First-principles data

According to optB88-vdW//rev-vdW-DF2, CH2CHCH2(a) → CH2CCH2(a) + H(a) on the Ru(0001) facet (remark: not checked against measurements) has a reaction energy relative to isolated adsorbed species, without coadsorbate interactions of -0.12 eV.

According to rev-vdW-DF2, the reaction cyclo[CH2CH2CH2CHCHCH]* → chd* + H* on Mo(110) (chd: 1,3-cyclohexadiene) (remark: not checked against measurements) has a reaction energy relative to isolated adsorbed species, without coadsorbate interactions of -0.47 eV.

At the rev-vdW-DF2//r²SCAN+rVV10 level, the reaction SiH2(NEt2)2 → SiH(NEt2)2* + H* (SiH2(NEt2)2 = bis(diethylamino)silane) at a full inhibitor layer of (dimethylamino)trimethylsilane (bound by SiMe3(NMe2) → SiC5H14N* + ½ H2; 2.0 per nm²) on W (110), bare (slab cell with a surface area of 1.48 nm²) (remark: not checked against measurements; the inhibitors move aside, over an unknown barrier) shows a ΔE_r for forming the adsorbed products from the non-interacting reactants of -1.23 eV.

At the r²SCAN+rVV10 level, the reaction O-AlBr2* + H → O-AlBr* + HBr (ligand's removal by a hydrogen atom; following O-H* + AlBr3 → O-AlBr2* + HBr; the grafted Al is bonded to one O and one OH of the surface) on α-cristobalite SiO2(101) with 4.9 single silanols per nm² (1.63 nm² cell) (remark: not checked against measurements) shows a ΔE from infinitely separated reactants to infinitely separated products of 0.89 eV, a ΔE (separated reactants → adsorbed products, before desorption) of 0.56 eV and a desorption energy of the gas-phase product of 0.33 eV.